Crystal  Case  Method  Remark  Result
bare Ru(0001) slab  surface Ru atom (bonded to 9 Ru, and to C of the adsorbate; 0.1 Å above the adsorbate-free surface's top heavy atom; one of 2 alike) beside intact adsorbed CF2, θ = 0.99 nm⁻²  r2SCAN ΔSCF on r2SCAN+rVV10 geometries  its lab check passed, but had no case like this  core-level Ru 3d5/2 binding energy (from the Fermi level, calibrated to one measured line) 279.69 eV; core-level Ru 3d5/2 binding-energy shift (relative to the substrate's own line) -0.31 eV; initial-state part of the Ru 3d5/2 shift (relative to the substrate's own line) -0.29 eV; final-state (screening) part of the Ru 3d5/2 shift (relative to the substrate's own line) -0.02 eV
bare, unpassivated (110) RuAl  surface Ru atom (bonded to 6 Al and 4 Ru, and to Cl of the adsorbate; 0.1 Å above the adsorbate-free surface's top heavy atom; one of 2 alike) beside reacted SiCl2 (split into ClSi (on Al and Ru) and Cl (on Al and Ru)), θ = 1.00 nm⁻²  RPBE ΔSCF on r2SCAN+rVV10 geometries  its lab check passed, but had no case like this; its calibration, in a metal, may not carry over; other products may be lower  core-level Ru 3d5/2 binding energy (from the Fermi level, calibrated to one measured line) 278.69 eV
clean C54-TiSi$_{2}$(001)  Ru atom (bonded to 6 C, and to 2 Si and 2 Ti of the surface) of intact adsorbed RuCp2, θ = 0.64 nm⁻²  RPBE ΔSCF on r2SCAN+rVV10 geometries  its lab check passed, but had no case like this; the thin slab distorts; the surface is metastable, as it has a lower form; partly dissociated, with a bond stretched by over 18%; its calibration, in a metal, may not carry over; less sure for a transition metal in a compound  core-level Ru 3d5/2 binding energy (from the Fermi level, calibrated to one measured line) 280.08 eV
bare (0001) surface of α-Al$_{2}$O$_{3}$  Ru atom (bonded to 10 C, and to Al of the surface) of intact adsorbed RuCp2, θ = 0.73 nm⁻²  r2SCAN ΔSCF on r2SCAN+rVV10 geometries  its lab check passed, but had no case like this; its calibration, in a metal, may not carry over; less sure for a transition metal in a compound  core-level Ru 3d5/2 binding energy (from the vacuum level of the adsorbate-free surface, calibrated to one measured line) 286.30 eV